Simulation summary

ScTaC2 (Pmmn) | vdW-DF-cx | density of states within about 0.4 eV of the Fermi energy: 0.159 states/eV per atom
Au3Cu2 (Fmmm) | rVV10 | density of states within about 0.4 eV of the Fermi energy: 0.292 states/eV per atom
CaNiGa6 (P4/mmm), substitutional Al impurity at the Ga site (9-fold site), 1 in 24 | BEEF-vdW | density of states within about 0.4 eV of the Fermi energy: 0.279 states/eV per atom
ScRh2PtB (P2/m) | HSEsol | density of states within about 0.4 eV of the Fermi energy: 0.068 states/eV per atom
Ta5WRu6 (Immm) | r2SCAN-L | density of states within about 0.4 eV of the Fermi energy: 0.540 states/eV per atom
TiIrGe (P63/mmc), Ta substituting for Ti, 1 in 12 | r2SCAN+rVV10 | density of states within about 0.4 eV of the Fermi energy: 0.561 states/eV per atom
Hf4Ni4BiSb3 (Fmm2) | r2SCAN+D3(BJ) (remark: doubtful: the average over energy may be far from the value at the Fermi level itself, and can even change the other way) | density of states within about 0.4 eV of the Fermi energy: 0.542 states/eV per atom
ZrPd6Sb (P4/mmm) | r2SCAN+SOC | density of states within about 0.4 eV of the Fermi energy: 0.415 states/eV per atom